At the BEEF-vdW on rev-vdW-DF2 geometries level, an ordered monolayer of the carboxylic acid C12H25NO2 (R-COOH → RCOO* + ½ H2, R = 11-aminoundecyl) on clean TiN(100) (molecules packed at 3.74 per nm², 1 to a cell) (remark: not checked against measurements) shows a ΔE_rxn per molecule (vs uncoated surface + gas, negative if favourable) of -2.94 eV and a bare-surface work function Φ0 of 3.15 eV.
At the BEEF-vdW on rev-vdW-DF2 geometries level, an ordered monolayer of the carboxylic acid C5H10O2 (R-COOH → RCOO* + H*, R = butyl, H* on a surface anion) on bare GaN(10-10) (3.04 molecules per nm², 1 per cell) (remark: not checked against measurements) shows a ΔE_rxn per molecule (vs uncoated surface + gas, negative if favourable) of -3.38 eV.
According to optB88-vdW on rev-vdW-DF2 geometries, an ordered monolayer of the thiol C10H5F17S (R-SH → RS* + ½ H2, R = 1H,1H,2H,2H-perfluorodecyl) on clean Rh(111) (molecules packed at 3.22 per nm², 2 to a cell) (remark: not checked against measurements) has a ΔE_rxn per molecule (vs uncoated surface + gas, negative if favourable) of -3.07 eV.
According to optB88-vdW on rev-vdW-DF2 geometries, an ordered monolayer of the phosphonic acid C10H6F17O3P (R-PO(OH)2 → RPO3H* + H*, R = 1H,1H,2H,2H-perfluorodecyl, H* on a surface anion) on clean MgO(100) (molecules packed at 3.25 per nm², 2 to a cell) (remark: not checked against measurements) has a ΔE_rxn per molecule (vs uncoated surface + gas, negative if favourable) of -3.47 eV.
According to BEEF-vdW on rev-vdW-DF2 geometries, an ordered monolayer of the phosphonic acid C10H6F17O3P (R-PO(OH)2 → RPO3H* + ½ H2, R = 1H,1H,2H,2H-perfluorodecyl) on clean Pt(111) (molecules packed at 3.75 per nm², 1 to a cell) (remark: not checked against measurements) has a ΔE_rxn per molecule (vs uncoated surface + gas, negative if favourable) of -1.04 eV and a bare-surface work function Φ0 of 5.92 eV.
At the r²SCAN+rVV10 on rev-vdW-DF2 geometries level, an ordered monolayer of the sulfonic acid C18H38O3S (R-SO3H → RSO3* + ½ H2, R = octadecyl) on bare Ir(111) (3.93 molecules per nm², 1 per cell) (remark: not checked against measurements; a thicker slab probably binds a little more strongly) shows a ΔE_rxn per molecule (vs uncoated surface + gas, negative if favourable) of -2.67 eV.
According to optB88-vdW on rev-vdW-DF2 geometries, an ordered monolayer of the carboxylic acid C13H10O2 (R-COOH → RCOO* + ½ H2, R = biphenyl-4-yl) on clean Al(111) (molecules packed at 4.84 per nm², 2 to a cell) (remark: not checked against measurements; a thicker slab binds a little more weakly) has a ΔE_rxn per molecule (vs uncoated surface + gas, negative if favourable) of -2.90 eV.
According to optB88-vdW on rev-vdW-DF2 geometries, an ordered monolayer of the carboxylic acid C7H6O2 (R-COOH → RCOO* + H*, R = phenyl, H* on a surface anion) on clean AlN(10-10) (molecules packed at 2.59 per nm², 2 to a cell) (remark: not checked against measurements) has a ΔE_rxn per molecule (vs uncoated surface + gas, negative if favourable) of -5.02 eV.
According to BEEF-vdW on rev-vdW-DF2 geometries, an ordered monolayer of the sulfonic acid C10H5F17O3S (R-SO3H → RSO3* + ½ H2, R = 1H,1H,2H,2H-perfluorodecyl) on clean Cu(100) (molecules packed at 2.25 per nm², 1 to a cell) (remark: not checked against measurements) has a ΔE_rxn per molecule (vs uncoated surface + gas, negative if favourable) of -1.67 eV and a bare-surface work function Φ0 of 4.73 eV.
According to optB88-vdW on rev-vdW-DF2 geometries, an ordered monolayer of the alcohol C18H38O (R-OH → RO* + H*, R = octadecyl, H* on a surface anion) on bare rutile TiO₂(110) (molecules packed at 2.61 per nm², 1 to a cell) (remark: not checked against measurements; sensitive to the slab's thickness) has a ΔE_rxn per molecule (vs uncoated surface + gas, negative if favourable) of -3.24 eV.
According to rev-vdW-DF2, an ordered monolayer of the phosphonic acid C6H7O3P (R-PO(OH)2 → RPO3H* + H*, R = phenyl, H* on a surface anion) on unpassivated (10-10) face of wurtzite ZnO (molecules packed at 2.39 per nm², 2 to a cell) (remark: not checked against measurements; protons moved, so the layer isn't quite the equation's product) has a ΔE_rxn per molecule (vs uncoated surface + gas, negative if favourable) of -3.55 eV and a SAM formation energy per area vs the unfunctionalized surface and gas-phase precursor (favorable when negative) of -8.5 eV/nm².
At the optB88-vdW on rev-vdW-DF2 geometries level, an ordered monolayer of the thiol C11H24S (R-SH → RS* + ½ H2, R = undecyl) on bare RuAl(110) (3.99 molecules per nm², 1 per cell) (remark: not checked against measurements; r2SCAN+rVV10's magnetism here may be an artefact) shows a ΔE_rxn per molecule (vs uncoated surface + gas, negative if favourable) of -3.30 eV.
At the optB88-vdW on rev-vdW-DF2 geometries level, an ordered monolayer of the thiol C10H5F17S (R-SH → RS* + ½ H2, R = 1H,1H,2H,2H-perfluorodecyl) on clean Ni(111) (molecules packed at 3.21 per nm², 1 to a cell) (remark: not checked against measurements) shows a ΔE_rxn per molecule (vs uncoated surface + gas, negative if favourable) of -2.91 eV.
According to BEEF-vdW on rev-vdW-DF2 geometries, an ordered monolayer of the amine C4H11N (R-NH2 → RNH2*, R = butyl) on bare CoSi2(111), ending in a Si-Co-Si trilayer (molecules packed at 4.1 per nm², 2 to a cell) (remark: not checked against measurements; not every molecule is bonded to the surface) has a ΔE_rxn per molecule (vs uncoated surface + gas, negative if favourable) of -0.81 eV.
At the r²SCAN+rVV10 on rev-vdW-DF2 geometries level, an ordered monolayer of the carboxylic acid C7H5F9O2 (R-COOH → RCOO* + ½ H2, R = 1H,1H,2H,2H-perfluorohexyl) on clean Au(111) (molecules packed at 2.75 per nm², 1 to a cell) (remark: not checked against measurements; without the herringbone reconstruction) shows a ΔE_rxn per molecule (vs uncoated surface + gas, negative if favourable) of -0.31 eV and a bare-surface work function Φ0 of 5.28 eV.
According to r²SCAN+rVV10 on rev-vdW-DF2 geometries, an ordered monolayer of the amine C8H19N (R-NH2 → RNH2*, R = octyl) on clean NiAl(110) (molecules packed at 4.33 per nm², 1 to a cell) (remark: not checked against measurements) has a ΔE_rxn per molecule (vs uncoated surface + gas, negative if favourable) of -1.37 eV and a bare-surface work function Φ0 of 4.90 eV.
According to r²SCAN+rVV10 on rev-vdW-DF2 geometries, an ordered monolayer of the carboxylic acid C13H26O2 (R-COOH → RCOO* + ½ H2, R = dodecyl) on bare WC(0001), ending in W (molecules packed at 3.9 per nm², 2 to a cell) (remark: not checked against measurements; a carboxylate has bent over, and binds through its carbon too) has a ΔE_rxn per molecule (vs uncoated surface + gas, negative if favourable) of -2.90 eV.